At the LDA on r²SCAN+rVV10 geometries level, an isolated slab with 8 metal-atom layers built from bulk ferroelectric Pca21 Hf0.5Zr0.5O2 in the (110) orientation (polar along c, Hf and Zr ordered in alternate layers, after adsorption of 1 NH3 on each face of the 37 Å² cell) (remark: not checked against measurements; sensitive to the arrangement of H) shows a magnitude of the vacuum-level offset between the two faces of 0.01 eV.
At the HSE06 (partly with r²SCAN force constants) + T-matrix and Boltzmann transport level, indium on the aluminum site (In_Al) in wurtzite AlN in P63mc (uncharged defects at 1E20/cm3, mean over crystal directions) (remark: the same calculation in r2SCAN missed its lab check) shows a suppression of the phonon thermal conductivity at 300 K of 59 % and a Δ(1/κ) at 300 K of 4.3 m K/kW.
According to r²SCAN+rVV10//rev-vdW-DF2, the elementary step CH3NH* → CH2NH* + H* on the Al-terminated (110) surface of γ-TiAl (remark: not checked against measurements; the slab's lower magnetic state isn't used) has a reaction energy relative to isolated adsorbed species, without coadsorbate interactions of 0.26 eV.
According to PBEsol on rescaled r²SCAN geometries, the B-O pair (interstitial B and interstitial O) in Al in Fm-3m (108-site supercell, 2.62 Å apart, sharing no host neighbours, B beside 4 Al, O beside 4 Al) (remark: not checked against measurements; takes r2SCAN's k-mesh correction, which is too large for this functional) has an E_b (positive if bound) of -0.516 eV.
At the LC-ωPBE-D3(BJ)/SMD//B3LYP-D4 level, the aqueous cleavage of the Si-C bond of Si(OH)3-C≡CH (a cluster model of a low-k film, as made or after a plasma) by water (associative pathway in pure water, 3 extra explicit H2O) (remark: this method missed its lab check; the change with temperature is unreliable) shows a log10 of the reaction rate per bond in 1/s from the Eyring equation for pure water at 80 °C of -4.9 and a log10 of the reaction rate per bond in 1/s from the Eyring equation for pure water at 160 °C of -3.3.
According to HSE06 ΔSCF on r²SCAN+rVV10 geometries, an O atom (in Cl3HHfLaO2; bonded to Hf and La) of the adsorbed product of the step La-O-H* + HfCl4 → La-O-HfCl3* + HCl (earlier: LaCp3 binds at O-H and loses Cp as CpH, then H2O replaces the grafted group's Cp with OH, releasing CpH (twice)) on α-cristobalite SiO2(101) surface with 4.9 single silanol groups per nm² (surface concentration Γ = 0.61 nm⁻²) (remark: its lab check passed, but had no case like this; the product may have lower forms) has an O 1s BE (vs. E_vac of the adsorbate-free surface, one-point calibration to experiment) of 535.37 eV and a XPS chemical shift of O 1s from the substrate component of -2.59 eV.
At the rev-vdW-DF2 level, the bond scission of adsorbed CF3C(O)O that gives CF3CO* and O* on iridium (211) (remark: not checked against measurements) shows a reaction energy relative to isolated adsorbed species, without coadsorbate interactions of -0.18 eV.
At the HSE06 ΔSCF on r²SCAN+rVV10 geometries level, a surface Zn atom (bonded to 4 O, and to O of the adsorbate; 1.1 Å below the adsorbate-free surface's top heavy atom) beside intact adsorbed MoO2Cl2 on (0001) face of wurtzite-structure ZnO after hydroxylation, carrying 5.6 OH bridges per nm² (surface concentration Γ = 0.92 nm⁻²) (remark: its lab check passed, but had no case like this; the slab has an unscreened polarization field; partly dissociated, with a bond stretched by over 18%; the slab's own field lowers the top's lines by roughly 0.2 eV against the substrate's; its calibration, in a metal, may not carry over; a bond of the surface opens) shows a Zn 2p3/2 BE (vs. E_vac of the adsorbate-free surface, one-point calibration to experiment) of 1024.19 eV.
At the r2SCAN meta-GGA level, a Ga atom (bonded to 4 O; 3.49 Å from the defect) at an O vacancy (charge 0; the missing O was bonded to 3 Ga; nearest metals Ga at 1.5 Å, Ga at 1.6 Å, Ga at 2.2 Å, Ga at 3.4 Å and Ga at 3.5 Å) in amorphous Ga2O3 (remark: such values missed their lab check; a learned potential made the glass; the sign means little, as η is near 1) shows a C_Q (e²qQ/h) of ⁷¹Ga of 13.1 MHz and an EFG tensor asymmetry of 0.93.
According to DD-r²SCAN, a nitrogen–nitrogen defect pair (N_O–N_O) in hexagonal La2O3 in P-3m1 (lowest-energy structure taken separately for each charge) (remark: the pair may not be bound; not checked against measurements) has a (−2/+2) defect level above the top of the valence band of 3.45 eV, a pressure coefficient of the energy separation from the VBM up to the (+2/-2) level of -14 meV/GPa and a d[E_C − ε(+2/-2)]/dP of 17 meV/GPa.
At the HSE06-D3(BJ)//r²SCAN+rVV10 level, the reaction SnCl2(g) + H* → SnHCl2* (insertion in a surface bond) at a surface Ge atom next to Si on H-terminated Si(001)-(2×1) (in-plane supercell area of 2.36 nm²) (remark: its k-points omit Γ, so the gap may be too wide) shows a computed HOMO–LUMO gap of the thin slab before reaction (including surface states) of 2.41 eV, a pre-reaction HOMO level of the slab relative to E_vac of -5.62 eV, an energy of the slab's lowest unoccupied state relative to the vacuum level before reaction of -3.20 eV, a computed thin-slab band gap with surface states for the activated complex of 1.69 eV and a computed thin-slab band gap including surface states with the products adsorbed of 2.41 eV.
At the DLPNO-CCSD(T)/CBS//B3LYP-D4 plus ωB97M-V/SMD solvation level, the aqueous cleavage of the Si-O bond of SiH(OH)2-OSiH3 (a cluster model of hydrogen silsesquioxane) by HF with H3O⁺ (3 further explicit waters, etchant at 1 mol/L, its parts already together, associative path) (remark: this method missed its lab check) shows a Δ‡G at 25 °C (greatest increase from the reactants or any preceding local minimum) of 64.4 kJ mol⁻¹ and a log10(k_Eyring/s⁻¹) per bond at 25 °C with 1 mol/L pre-associated etchant of 1.5.